Computed values

Formula & Symmetry & Theory & Formation energy [eV/atom] \\
\hline
cubic CoGeF8 & P-43m & r2SCAN+U & -2.09 \\
orthorhombic Gd5Pt2In4 & Pbam & DFT (r2SCAN) & -0.90 \\
monoclinic SiIF5 & Cm & r2SCAN+rVV10 & -2.59 \\
cubic Ti3SnH & Pm-3m & DFT (r2SCAN) & -0.44 \\
antiperovskite Ti3AlN & - & DFT (PBE) & -0.95 \\
orthorhombic MgNi2O4 & Imma & DFT (r2SCAN) & -1.64 \\
cubic LaAgSn & F-43m & DFT (r2SCAN) & -0.66 \\
BC2N & Pm & r2SCAN+rVV10 & -0.46 \\
Li4Cr5O11 & C2/m & DFT (r2SCAN) & -2.26 \\
monoclinic LaTe2 & P2_1/c & r2SCAN+rVV10 & -1.64 \\
Ra3PtI4 & P63/m & r2SCAN+rVV10 & -1.65 \\
Y3BC3 & P4/mmm & DFT (r2SCAN) & -0.57 \\